First-principles data

C2H4* on N/Ti-terminated TiN(100); detailed balance with unit sticking on r2SCAN+rVV10//rev-vdW-DF2 (remark: the same calculation in rev-vdW-DF2 missed its lab check on binding energies); base-10 logarithm of the desorption rate constant in s⁻¹ at 200 °C 10.3; base-10 logarithm of the desorption rate constant in s⁻¹ at 300 °C 11.1; base-10 logarithm of the desorption rate constant in s⁻¹ at 400 °C 11.6
NiI2* on Al/Ni-terminated NiAl(110); detailed balance with unit sticking on rev-vdW-DF2 (remark: this method missed its lab check on binding energies); base-10 logarithm of the desorption rate constant in s⁻¹ at 200 °C -20.0; base-10 logarithm of the desorption rate constant in s⁻¹ at 300 °C -13.5; base-10 logarithm of the desorption rate constant in s⁻¹ at 400 °C -8.9